Simulation summary

With dielectric-dependent r2SCAN hybrid on r2SCAN geometries, we obtain for Mn dopant at an Si lattice site, 1/2⟨110⟩{001} Lomer edge dislocation, in Si (Fd-3m, No. 227) (Burgers vector 1/2⟨110⟩, line along ⟨110⟩, glide plane (001), core structure: 5/7 ring, one defect per 15.4 Å of line) (remark: the same calculation in r2SCAN missed its lab check; may be much too strong, as the cell's other dislocations add to the shear; the crystal between the cell's cores is strongly sheared) a defect–dislocation interaction energy at E_F = E_g/2 above the VBM, attraction counted as positive, charge -1 at the core and 0 in bulk of 1.49 eV.

With r2SCAN, we obtain for interstitial N at the Si-core 90° Lomer dislocation in SiC (F-43m, No. 216) (Burgers vector 1/2⟨110⟩, line along ⟨110⟩, glide plane (001), core structure: 5/7 ring, one defect per 12.3 Å of line) (remark: this method missed its lab check in Si; may be much too strong, as the cell's other dislocations add to the shear; the crystal between the cell's cores is strongly sheared) an E_b to the dislocation (E_b > 0 attractive), E_F − E_VBM = 0.34 eV of 4.24 eV and an E_b to the dislocation (E_b > 0 attractive), E_F − E_VBM = 1.66 eV of 4.26 eV.

With dielectric-dependent r2SCAN hybrid on r2SCAN geometries, we obtain for Li in an interstitial site at the Ga core of the perfect 60° dislocation in GaAs (F-43m, No. 216) (Burgers vector 1/2⟨110⟩, line along ⟨110⟩, glide plane (111), core structure: glide set, with a 5/7 ring and a single period, one defect per 16.0 Å of line) (remark: the same calculation in r2SCAN missed its lab check in Si; includes the potential of a charged line, which depends on the cell) a segregation energy to the dislocation for charge state +1, sign chosen so that positive means attraction of 0.05 eV.